Formula & Space group & Case & Functional & Result \\
\hline
GaAl4N5 & P3m1 & (10-10) surface & r²SCAN & specific surface energy 2.30 J/m2 \\
Al$_{5}$Hf$_{2}$Si & P$\bar{4}$m2, tetragonal & - & r²SCAN & bulk modulus B$_{0}$ 119 GPa \\
AlCa$_{3}$Sb$_{3}$ & Pnma, orthorhombic & - & r2SCAN+rVV10 & lattice thermal conductivity along the most conductive direction at 300 K (BTE, r2SCAN) 2.79 W m⁻¹ K⁻¹ \\
NaSiB$_{3}$ & R$\bar{3}$m, rhombohedral & - & r2SCAN+rVV10 & G-modulus 74 GPa; elastic modulus (E) 182 GPa \\